First-principles data

We ran r2SCAN on Si: silicon with 2 B added and 3 Si removed, in charge state −2, structure 3c2d42 and found that its relative energy (starting structure = 0) is 0.00 eV.